Simulation summary

At the r²SCAN+U level, the (112) facet of Mg4Mo2O9 (space group C2/c) shows an E_ads(H2O) on a metal or metalloid ion of -1.22 eV, an E_ads(CO) on a metal or metalloid ion of -0.43 eV and an adsorption energy difference (CO minus H2O) at a metal or metalloid cation site of 0.79 eV.
According to BEEF-vdW, on RPBE's structures, the (111) facet of Li2CdIn (space group F-43m) has a ΔE_COOH* (BEEF-vdW) of -1.38 eV, an E_ads(COOH) − E_ads(HCOO) (BEEF-vdW) of 1.50 eV and a ΔE_HCOO* (BEEF-vdW) of -2.88 eV.
At the r²SCAN+U level, GdFeO3-type YVO3 (remark: without LO-TO splitting) shows a highest optical phonon frequency at Γ of 663 cm-1.
According to DD-r²SCANH with spin-orbit coupling, CsGaSe2-mC16 has a difference between the lowest direct and fundamental band gaps (E_dir − Eg) in DD-r2SCANH of 0.10 eV.
At the HSE06 level, Zn2TaN3 (space group Cmc21) shows a theoretical direct band gap of 3.55 eV.
According to r2SCAN, LaIrGeO (space group P4/nmm) has a magnetic moment per atom of 0.0 Bohr magnetons per atom.
According to r2SCAN, Mg7In2 (space group P-31m) has a mass per unit volume of 3.23 g/cm3, a formation energy with respect to competing phases of 49 meV/atom, a cohesive energy of 1.91 eV atom⁻¹ and a density of states at the Fermi level of 0.33 per eV per atom.
At the the study of doping limits (r²SCAN, against HSE06's band edges) level, ordered ZnSn0.5Ge0.5P2 (space group I-4) shows an n-type pinning energy below the CBM of 0.39 eV and a p-type Fermi-level pinning energy above the valence-band maximum of -0.03 eV.
At the r2SCAN level, the (101) facet of YTa2N4 (space group Pnma) shows a surface formation energy of 1.7 J m-2.
At the RPBE level, the (010) surface of EuMg2Ag (space group Cmcm) shows an adsorption energy of atomic nitrogen at the GGA-RPBE level of -0.74 eV.
At the r2SCAN level, ZrB12 (space group Fm-3m) shows a rigidity modulus of 217 GPa and a Young's modulus of 500 GPa.
According to r2SCAN, Fe7Ir (space group P-6m2) has a mass per unit volume of 9.63 g/cm3, a formation energy with respect to competing phases of 184 meV/atom, a cohesive energy of 4.88 eV atom⁻¹ and a density of states at the Fermi level of 0.76 per eV per atom.
At the r2SCAN level, Cu3ScSe3 (space group R-3) shows a formation enthalpy of -0.8 eV atom⁻¹.
At the vdW-DF3-opt2 level, Nb3Se2 (space group I4/mmm) shows a formation enthalpy of -0.6 eV atom⁻¹.
According to r2SCAN, Y5Zn2Bi (space group I4/mcm) (remark: the magnetic order is undecided) has a largest atom-resolved magnetic moment of 0.05 μ_B, a Js of 0.02 T, a magnitude of the spin polarisation of the Fermi-level density of states of 35 % and an energy of the lowest non-ferromagnetic order relative to the ferromagnetic state of 0.0 meV per magnetic atom.
At the r²SCAN+rVV10 level, the (223) facet of Bi7AuGe8Te20 (space group Cm) (remark: perhaps lowered by a distortion) shows a surface formation energy of 0.4 J m-2.